DFT results

| crystal | space group | theory | result |
|---|---|---|---|
| trigonal Mg2Rh3Sb | P-3m1, no. 164 | DFT (r2SCAN) | rhodium 4d occupation number per atom 8.7; band center ε_4d − EF of occupied Rh states -2.88 eV; antimony 5s occupation number per atom 1.5; band center ε_5s − EF of occupied Sb states -11.24 eV; antimony 5p occupation number per atom 3.4; band center ε_5p − EF of occupied Sb states -5.25 eV |
| tetragonal CaY2Ag3 | P4/mmm, no. 123 | DFT (r2SCAN) | yttrium 4d occupation number per atom 2.2; band center ε_4d − EF of occupied Y states -1.86 eV; silver 4d occupation number per atom 9.8; band center ε_4d − EF of occupied Ag states -5.15 eV |
| rhombohedral Ag6PdF12 | R-3, no. 148 | DFT (r2SCAN) | silver 4d occupation number per atom 9.7; band center ε_4d − EF of occupied Ag states -1.84 eV; palladium 4d occupation number per atom 7.7; band center ε_4d − EF of occupied Pd states -4.34 eV; fluorine 2p occupation number per atom 5.6; band center ε_2p − EF of occupied F states -4.37 eV |
| Pt5Al | C2/m | DFT (r2SCAN) | platinum 5d occupation number per atom 9.0; band center ε_5d − EF of occupied Pt states -3.53 eV; aluminum 3p occupation number per atom 2.2; band center ε_3p − EF of occupied Al states -5.21 eV |
| triclinic C14H18N4O4S2 | P-1, no. 2 | r2SCAN+rVV10 | carbon 2p occupation number per atom 2.8; centre of gravity of the occupied C 2p states with respect to the top of the valence band -4.93 eV; hydrogen 1s occupation number per atom 0.6; centre of gravity of the occupied H 1s states with respect to the top of the valence band -5.56 eV; oxygen 2p occupation number per atom 4.6; centre of gravity of the occupied O 2p states with respect to the top of the valence band -3.83 eV |
| monoclinic SrCaSiO4 | P21/m, no. 11 | DFT (r2SCAN) | silicon 3p occupation number per atom 0.9; centre of gravity of the occupied Si 3p states with respect to the top of the valence band -3.45 eV; oxygen 2p occupation number per atom 5.3; centre of gravity of the occupied O 2p states with respect to the top of the valence band -1.88 eV |
| monoclinic Rb2UPo3 | C2/m, no. 12 | r2SCAN+rVV10 | rubidium 4p occupation number per atom 6.0; centre of gravity of the occupied Rb 4p states with respect to the top of the valence band -11.33 eV; uranium 6d occupation number per atom 2.3; centre of gravity of the occupied U 6d states with respect to the top of the valence band -2.55 eV; uranium 5f occupation number per atom 2.9; centre of gravity of the occupied U 5f states with respect to the top of the valence band -0.59 eV |
| hexagonal Hf3Co2In3 | P-62m, no. 189 | DFT (r2SCAN) | hafnium 5d occupation number per atom 3.1; band center ε_5d − EF of occupied Hf states -2.24 eV; cobalt 3d occupation number per atom 7.8; band center ε_3d − EF of occupied Co states -2.06 eV; indium 5s occupation number per atom 1.0; band center ε_5s − EF of occupied In states -6.34 eV |
| orthorhombic La2Ir2In | Immm, no. 71 | DFT (r2SCAN) | indium 5s occupation number per atom 1.2; band center ε_5s − EF of occupied In states -6.18 eV; indium 5p occupation number per atom 2.0; band center ε_5p − EF of occupied In states -2.64 eV |
| rhombohedral RbTlO2 | R-3m, no. 166 | DFT (r2SCAN) | oxygen 2p occupation number per atom 5.0; centre of gravity of the occupied O 2p states with respect to the top of the valence band -1.39 eV |
| monoclinic TlCuAsO4 | C2/c, no. 15 | r2SCAN+U | arsenic 4s occupation number per atom 0.5; centre of gravity of the occupied As 4s states with respect to the top of the valence band -8.91 eV; arsenic 4p occupation number per atom 1.2; centre of gravity of the occupied As 4p states with respect to the top of the valence band -5.10 eV; oxygen 2p occupation number per atom 5.0; centre of gravity of the occupied O 2p states with respect to the top of the valence band -3.01 eV |
| orthorhombic SrAuZn2Ga | Imm2, no. 44 | DFT (r2SCAN) | gallium 4p occupation number per atom 3.2; band center ε_4p − EF of occupied Ga states -2.50 eV |
| TbIrGe2 | Immm | DFT (r2SCAN) | terbium 5d occupation number per atom 2.2; band center ε_5d − EF of occupied Tb states -2.90 eV; iridium 5d occupation number per atom 8.1; band center ε_5d − EF of occupied Ir states -3.14 eV; germanium 4s occupation number per atom 1.4; band center ε_4s − EF of occupied Ge states -9.04 eV |
| triclinic V2OF5 | P1, no. 1 | r2SCAN+U | vanadium 3d occupation number per atom 2.9; centre of gravity of the occupied V 3d states with respect to the top of the valence band -3.14 eV; oxygen 2p occupation number per atom 4.6; centre of gravity of the occupied O 2p states with respect to the top of the valence band -3.90 eV; fluorine 2p occupation number per atom 5.6; centre of gravity of the occupied F 2p states with respect to the top of the valence band -4.98 eV |
| orthorhombic Sc8FeSn2 | Immm, no. 71 | DFT (r2SCAN) | tin 5p occupation number per atom 3.5; band center ε_5p − EF of occupied Sn states -2.79 eV |
| triclinic C10H9Cl3IO4S4 | P-1, no. 2 | r2SCAN+rVV10 | sulfur 3p occupation number per atom 3.6; centre of gravity of the occupied S 3p states with respect to the top of the valence band -5.00 eV; iodine 5p occupation number per atom 4.8; centre of gravity of the occupied I 5p states with respect to the top of the valence band -2.78 eV; chlorine 3p occupation number per atom 3.8; centre of gravity of the occupied Cl 3p states with respect to the top of the valence band -4.18 eV |
| rhombohedral Ac2SnAt2 | R-3m, no. 166 | r2SCAN+rVV10 | tin 5p occupation number per atom 3.2; centre of gravity of the occupied Sn 5p states with respect to the top of the valence band -0.67 eV; astatine 6p occupation number per atom 5.2; centre of gravity of the occupied At 6p states with respect to the top of the valence band -3.10 eV |
| triclinic TlIBr5 | P-1, no. 2 | r2SCAN+rVV10 | thallium 6s occupation number per atom 1.2; centre of gravity of the occupied Tl 6s states with respect to the top of the valence band -6.03 eV; thallium 6p occupation number per atom 1.3; iodine 5p occupation number per atom 4.5; centre of gravity of the occupied I 5p states with respect to the top of the valence band -2.62 eV; bromine 4p occupation number per atom 5.2 |
| tetragonal MgRh2Ge | P4/mmm, no. 123 | DFT (r2SCAN) | rhodium 4d occupation number per atom 8.6; band center ε_4d − EF of occupied Rh states -2.90 eV; germanium 4s occupation number per atom 1.4; band center ε_4s − EF of occupied Ge states -10.02 eV; germanium 4p occupation number per atom 2.9; band center ε_4p − EF of occupied Ge states -4.64 eV |
| tetragonal CsRb2FeCl5 | I4/mcm, no. 140 | r2SCAN+U+rVV10 | cesium 5p occupation number per atom 6.0; centre of gravity of the occupied Cs 5p states with respect to the top of the valence band -6.99 eV; rubidium 4p occupation number per atom 6.0; centre of gravity of the occupied Rb 4p states with respect to the top of the valence band -9.58 eV; iron 3d occupation number per atom 6.2; centre of gravity of the occupied Fe 3d states with respect to the top of the valence band -3.62 eV |
| La4AsPTe2 | P2/m | r2SCAN+rVV10 | lanthanum 5d occupation number per atom 2.0; lanthanum 4f occupation number per atom 0.2; band center ε_4f − EF of occupied La states -2.26 eV; arsenic 4s occupation number per atom 1.5; band center ε_4s − EF of occupied As states -10.54 eV; arsenic 4p occupation number per atom 3.7 |
| orthorhombic BaNi4As2 | Cmmm, no. 65 | DFT (r2SCAN) | arsenic 4p occupation number per atom 4.2; band center ε_4p − EF of occupied As states -3.90 eV |
| cubic Nb6FeSn | Pm-3, no. 200 | DFT (r2SCAN) | niobium 4d occupation number per atom 4.3; band center ε_4d − EF of occupied Nb states -1.96 eV; iron 3d occupation number per atom 6.5; band center ε_3d − EF of occupied Fe states -2.64 eV; tin 5s occupation number per atom 1.2; band center ε_5s − EF of occupied Sn states -8.64 eV |
| rhombohedral LaNiAl4Ge2 | R-3m, no. 166 | DFT (r2SCAN) | aluminum 3p occupation number per atom 2.0; band center ε_3p − EF of occupied Al states -3.71 eV; germanium 4s occupation number per atom 1.3; band center ε_4s − EF of occupied Ge states -8.58 eV; germanium 4p occupation number per atom 3.1; band center ε_4p − EF of occupied Ge states -2.63 eV |
| orthorhombic NbRhIrPt | Pmmm, no. 47 | DFT (r2SCAN) | niobium 4d occupation number per atom 4.0; band center ε_4d − EF of occupied Nb states -3.83 eV; rhodium 4d occupation number per atom 8.2; band center ε_4d − EF of occupied Rh states -3.23 eV; iridium 5d occupation number per atom 7.9; band center ε_5d − EF of occupied Ir states -3.50 eV |
| monoclinic C14H13N3O3S | P21, no. 4 | r2SCAN+rVV10 | nitrogen 2p occupation number per atom 4.1; centre of gravity of the occupied N 2p states with respect to the top of the valence band -4.53 eV; sulfur 3p occupation number per atom 1.7; centre of gravity of the occupied S 3p states with respect to the top of the valence band -6.97 eV |
| orthorhombic Ti12Al3Sb | Pmmm, no. 47 | DFT (r2SCAN) | titanium 3d occupation number per atom 2.9; band center ε_3d − EF of occupied Ti states -1.29 eV; aluminum 3p occupation number per atom 2.8; band center ε_3p − EF of occupied Al states -2.17 eV; antimony 5s occupation number per atom 1.5; band center ε_5s − EF of occupied Sb states -10.72 eV |
| LaTiRh | P4/nmm | DFT (r2SCAN) | rhodium 4d occupation number per atom 8.3; band center ε_4d − EF of occupied Rh states -3.01 eV |
| monoclinic La4Sb2AsSe | P2/m, no. 10 | r2SCAN+rVV10 | lanthanum 5d occupation number per atom 2.0; lanthanum 4f occupation number per atom 0.2; band center ε_4f − EF of occupied La states -1.98 eV; antimony 5s occupation number per atom 1.5; band center ε_5s − EF of occupied Sb states -9.01 eV; antimony 5p occupation number per atom 3.7 |
| LaNiBN | P4/nmm | DFT (r2SCAN) | boron 2p occupation number per atom 2.2; band center ε_2p − EF of occupied B states -4.59 eV; nitrogen 2p occupation number per atom 3.9; band center ε_2p − EF of occupied N states -4.32 eV |
| monoclinic C12H8N4O14Pr2 | C2/c, no. 15 | r2SCAN+rVV10 | nitrogen 2p occupation number per atom 3.6; centre of gravity of the occupied N 2p states with respect to the top of the valence band -4.67 eV; hydrogen 1s occupation number per atom 0.5; centre of gravity of the occupied H 1s states with respect to the top of the valence band -6.93 eV |
| monoclinic V3Ni4As4 | Pm, no. 6 | DFT (r2SCAN) | arsenic 4p occupation number per atom 3.9; band center ε_4p − EF of occupied As states -4.72 eV |